| crystal | space group | functional | bulk modulus B [GPa] |
|---|---|---|---|
| CsRb<sub>2</sub>KH<sub>4</sub> | Cmmm | PBEsol | 12 |
| Ge4Te3Se | R3m | PBEsol | 44 |
| Mg2ScAl3O8 | R-3m | PET-MAD-S 1.6 (machine-learned potential) | 178 |
| NbNi<sub>2</sub> | P6/mmm | PBEsol | 219 |